DFT results

The (001) face of GaPd2Dy (space group Pnma, No. 62) (top layer DyGa, then 2 Pd) was studied in r2SCAN meta-GGA, where its vacuum work function equals 3.8 eV.
The (001) surface of La2Ag3InGa4 (space group P-4m2) (ending in half a plane of La over Ga) was studied in r2SCAN meta-GGA, where its vacuum work function equals 2.7 eV.
Within r2SCAN meta-GGA, the (001) face of ZnSrBa (space group I4mm, No. 107) (top layer Ba, then Zn) is found to have a vacuum work function of 2.6 eV.
Within r2SCAN+rVV10, the (110) face of germanium ditelluride (GeTe2) (space group C2/c, No. 15) (top layer Te, then Te and 2 Ge) is found to have a vacuum work function of 5.1 eV.
The (001) face of Ti2AlO5 (space group Cmcm, No. 63) (top layer Ti, then O) was studied in r2SCAN meta-GGA, where its vacuum work function equals 3.6 eV.
Within r2SCAN meta-GGA, the (001) face of RhTiSi (space group Pnma, No. 62) (top layer Ti, then Si) is found to have a vacuum work function of 3.9 eV.
Within r2SCAN meta-GGA, the (100) face of Pt2Eu (space group Fd-3m, No. 227) (top layer a half layer of Pt, then Eu) is found to have a vacuum work function of 3.5 eV.
Within r2SCAN meta-GGA, the (100) face of Al2NiTi3N (space group Fd-3m, No. 227) (top layer Ti, then 2 Al) is found to have a vacuum work function of 4.1 eV.
Within r2SCAN meta-GGA, the (001) surface of CuAl (space group Pmma) (ending in Cu over Al) is found to have a vacuum work function of 4.3 eV.
The (0001) surface of Cr5Al2C3 (space group R-3m) (ending in Al over Cr and C) was studied in r2SCAN meta-GGA, where its vacuum work function equals 4.3 eV.
The (210) surface of TiV3N4 (space group Pm-3m) (ending in V2N2 over TiVN2) was studied in r2SCAN meta-GGA, where its vacuum work function equals 3.6 eV.
The (102) surface of ZrCuSi2 (space group P4/nmm) (ending in CuSi over Zr) was studied in r2SCAN meta-GGA, where its vacuum work function equals 4.4 eV.
Within r2SCAN meta-GGA, the (010) surface of Hf4AlSi4 (space group C2/m) (ending in Hf4AlSi4 over Hf4AlSi4) is found to have a vacuum work function of 4.3 eV.
The (110) face of Cu3Au-type InMg3 (top layer MgIn, then 2 Mg) was studied in r2SCAN meta-GGA, where its vacuum work function equals 3.9 eV.
Within r2SCAN meta-GGA, the (100) face of AuCoBa2N (space group P4/mmm, No. 123) (top layer BaCoN, then BaAu) is found to have a vacuum work function of 2.5 eV.
The (110) face of Zn11Sr (space group I4_1/amd, No. 141) (top layer 2 Zn, then 2 Zn and 2 Zn) was studied in r2SCAN meta-GGA, where its vacuum work function equals 4.1 eV.
Within r2SCAN meta-GGA, the (20-1) face of Cr2FeTe4 (space group C2/m, No. 12) (top layer Te, then Cr) is found to have a vacuum work function of 4.8 eV.
The (010) face of OsSrO3 (space group Pnma, No. 62) (top layer SrO, then O) was studied in r2SCAN meta-GGA, where its vacuum work function equals 1.5 eV.
Within r2SCAN meta-GGA, the (11-21) face of Ga3Au2PdMg3 (space group P-62m, No. 189) (top layer 2 Au, then 2 Mg) is found to have a vacuum work function of 4.0 eV.
Within r2SCAN meta-GGA, the (101) surface of BaMn2Sn2 (space group I4/mmm) (ending in half a plane of Ba over Mn) is found to have a vacuum work function of 2.4 eV.
The (101) face of Bi2SnLa4 (space group I-42d, No. 122) (top layer La, then Bi) was studied in r2SCAN+rVV10, where its vacuum work function equals 3.1 eV.
The (101) face of CoNdGe3 (space group I4mm, No. 107) (top layer Nd, then Ge) was studied in r2SCAN meta-GGA, where its vacuum work function equals 2.5 eV.
Within r2SCAN meta-GGA, the (100) face of Ir5VSc2B2 (space group P4/mbm, No. 127) (top layer B, then Ir) is found to have a vacuum work function of 5.0 eV.
The (10-1) surface of Mn3Al2Si3 (space group P-1) (ending in MnAl over Si) was studied in r2SCAN meta-GGA, where its vacuum work function equals 4.4 eV.